First-principles data

## Ca3Hf5O3N5 in P4/mmm, (001) surface
r2SCAN meta-GGA results
surface energy γ: 0.45 J m-2

## CaFe$_{15}$InSi$_{15}$O$_{48}$ in P1
r²SCAN+U results
mean atomic volume: 11.1 Å^3/atom

## magnesium antimonide (MgSb$_2$) in Immm
r²SCAN+rVV10 results
elongation of the Wulff shape: 1.11
Wulff shape flatness: 1.07
largest {hkl} Wulff area fraction: 38 %
average surface energy of the equilibrium crystal shape: 0.44 J m-2
formation energy E$_f$ of 5 nm NPs: -0.041 eV atom⁻¹

## CaPbSiO$_5$ in C2/c
r2SCAN meta-GGA results
mean atomic volume: 13.0 Å^3/atom